Calculated properties

formula	system	theory	remark	result
the reaction N2H4* → NH2NH* + H* on Ir(111) precovered with 7.8 F per nm²	1.03 nm² cell	harmonic transition-state theory on rev-vdW-DF2	this method missed its lab check on clean surfaces' barriers; the barrier may be too high, as the path starts above the reactants' lowest state	log10 of the forward rate constant in s⁻¹ (200 °C) -3.7; log10 of the forward rate constant in s⁻¹ (300 °C) -0.7; log10 of the forward rate constant in s⁻¹ (400 °C) 1.4
CH₃OH* dissociation into CH₃* and OH* on Mo(110) with 3.6 preadsorbed PF₃ per nm²	lateral cell area: 1.12 nm²	harmonic transition-state theory on rev-vdW-DF2	this method missed its lab check on clean surfaces' barriers	log10 of the forward rate constant in s⁻¹ (200 °C) 3.2; log10 of the forward rate constant in s⁻¹ (300 °C) 5.1; log10 of the forward rate constant in s⁻¹ (400 °C) 6.4; log10 of the backward rate constant in s⁻¹ (300 °C, per site at unit coverages) -12.1
reaction Rh(C2H4)2(acac)* → Rh(CH3C(O)CHC(CH2)O)(C2H4)2* + H* on Rh(111) precovered with 15.9 Zn per nm²	1.57 nm² cell, acac: acetylacetonate	harmonic transition-state theory on optB88-vdW//rev-vdW-DF2	the same calculation in rev-vdW-DF2 missed its lab check on clean surfaces' barriers; may be too fast, as any rise to the separated fragments isn't counted	log10 of the forward rate constant in s⁻¹ (200 °C) -2.3; log10 of the forward rate constant in s⁻¹ (300 °C) 0.2; log10 of the forward rate constant in s⁻¹ (400 °C) 1.9; log10 of the reaction probability per collision from the gas (300 °C) -9.2